According to r²SCAN, monoclinic In<sub>5</sub>Mg<sub>6</sub>Zn (space group P2/m, no. 10) has an elastic stiffness constant C<sub>46</sub> of -5.8 GPa.
At the r2SCAN+rVV10 level, monoclinic AsAuTe (space group Cm, no. 8) shows an elastic stiffness constant C<sub>44</sub> of 3.0 GPa, an elastic stiffness constant C<sub>55</sub> of 11.4 GPa, an elastic stiffness constant C<sub>66</sub> of 7.3 GPa, an elastic stiffness constant C<sub>15</sub> of -5.0 GPa, an elastic stiffness constant C<sub>25</sub> of -4.1 GPa and an elastic stiffness constant C<sub>35</sub> of -2.0 GPa.
At the r²SCAN level, cubic Pd<sub>7</sub>Sc (space group Fm-3m, no. 225) shows an elastic stiffness constant C<sub>11</sub> of 210 GPa, an elastic stiffness constant C<sub>12</sub> of 154 GPa and an elastic stiffness constant C<sub>44</sub> of 85.3 GPa.
At the r2SCAN+rVV10 level, orthorhombic Ba<sub>2</sub>GaS<sub>5</sub>Sn (space group Cmc2<sub>1</sub>, no. 36) shows an elastic stiffness constant C<sub>11</sub> of 85.0 GPa, an elastic stiffness constant C<sub>12</sub> of 39.8 GPa, an elastic stiffness constant C<sub>13</sub> of 46.8 GPa, an elastic stiffness constant C<sub>22</sub> of 56.9 GPa, an elastic stiffness constant C<sub>23</sub> of 37.5 GPa and an elastic stiffness constant C<sub>33</sub> of 53.3 GPa.
At the r²SCAN level, monoclinic InO<sub>6</sub>SbSr<sub>2</sub> (space group C2/m, no. 12) shows an elastic stiffness constant C<sub>46</sub> of -3.3 GPa.
According to r²SCAN, cubic BrMoS (space group F-43m, no. 216) has an elastic stiffness constant C<sub>11</sub> of 95.6 GPa, an elastic stiffness constant C<sub>12</sub> of 39.8 GPa and an elastic stiffness constant C<sub>44</sub> of 43.9 GPa.
According to r²SCAN, triclinic F<sub>6</sub>GeSn<sub>2</sub> (space group P-1, no. 2) has an elastic stiffness constant C<sub>44</sub> of 5.8 GPa, an elastic stiffness constant C<sub>55</sub> of 7.6 GPa, an elastic stiffness constant C<sub>66</sub> of 11.1 GPa, an elastic stiffness constant C<sub>14</sub> of -0.9 GPa, an elastic stiffness constant C<sub>15</sub> of -3.2 GPa and an elastic stiffness constant C<sub>16</sub> of -0.2 GPa.
According to r2SCAN+rVV10, monoclinic BaCaLa<sub>2</sub>Se<sub>4</sub> (space group P2/m, no. 10) has an elastic stiffness constant C<sub>11</sub> of 102 GPa, an elastic stiffness constant C<sub>12</sub> of 31.5 GPa, an elastic stiffness constant C<sub>13</sub> of 46.4 GPa, an elastic stiffness constant C<sub>22</sub> of 100 GPa, an elastic stiffness constant C<sub>23</sub> of 45.6 GPa and an elastic stiffness constant C<sub>33</sub> of 85.3 GPa.
At the r²SCAN level, tetragonal Al<sub>9</sub>Hf<sub>2</sub>Sc (space group P4/mmm, no. 123) shows an elastic stiffness constant C<sub>11</sub> of 200 GPa, an elastic stiffness constant C<sub>12</sub> of 60.9 GPa, an elastic stiffness constant C<sub>13</sub> of 60.2 GPa, an elastic stiffness constant C<sub>33</sub> of 198 GPa, an elastic stiffness constant C<sub>44</sub> of 79.4 GPa and an elastic stiffness constant C<sub>66</sub> of 81.1 GPa.
According to r2SCAN+rVV10, monoclinic C<sub>6</sub>H<sub>4</sub>BO<sub>2</sub>Br (space group C2/c, no. 15) has an elastic stiffness constant C<sub>11</sub> of 26.0 GPa, an elastic stiffness constant C<sub>12</sub> of 0.9 GPa, an elastic stiffness constant C<sub>13</sub> of 3.4 GPa, an elastic stiffness constant C<sub>22</sub> of 42.2 GPa, an elastic stiffness constant C<sub>23</sub> of 4.4 GPa and an elastic stiffness constant C<sub>33</sub> of 19.4 GPa.
According to r²SCAN, trigonal BiO<sub>6</sub>SrTe (space group P-31c, no. 163) has an elastic stiffness constant C<sub>11</sub> of 181 GPa, an elastic stiffness constant C<sub>12</sub> of 106 GPa, an elastic stiffness constant C<sub>13</sub> of 49.6 GPa, an elastic stiffness constant C<sub>33</sub> of 79.6 GPa, an elastic stiffness constant C<sub>44</sub> of 38.7 GPa and an elastic stiffness constant C<sub>15</sub> of 11.1 GPa.
According to r2SCAN+rVV10, monoclinic CrPtTe<sub>4</sub> (space group P2/m, no. 10) has an elastic stiffness constant C<sub>46</sub> of 9.5 GPa.
According to r2SCAN+U, orthorhombic CoO<sub>4</sub>Sb (space group Cmmm, no. 65) has an elastic stiffness constant C<sub>11</sub> of 555 GPa, an elastic stiffness constant C<sub>12</sub> of 22.9 GPa, an elastic stiffness constant C<sub>13</sub> of 133 GPa, an elastic stiffness constant C<sub>22</sub> of 460 GPa, an elastic stiffness constant C<sub>23</sub> of 159 GPa and an elastic stiffness constant C<sub>33</sub> of 533 GPa.
According to r2SCAN+rVV10, triclinic C<sub>18</sub>H<sub>34</sub>CoN<sub>4</sub>O<sub>14</sub> (space group P-1, no. 2) has an elastic stiffness constant C<sub>24</sub> of -0.8 GPa, an elastic stiffness constant C<sub>25</sub> of 1.7 GPa, an elastic stiffness constant C<sub>26</sub> of -3.9 GPa, an elastic stiffness constant C<sub>34</sub> of -2.7 GPa, an elastic stiffness constant C<sub>35</sub> of 5.5 GPa and an elastic stiffness constant C<sub>36</sub> of -3.5 GPa.
According to r²SCAN, Sr2Mg3H10 (space group C2/m) has an elastic stiffness constant C<sub>46</sub> of 2.1 GPa.
According to r²SCAN, monoclinic AgFeSc<sub>3</sub> (space group P2<sub>1</sub>/m, no. 11) has an elastic stiffness constant C<sub>46</sub> of -1.5 GPa.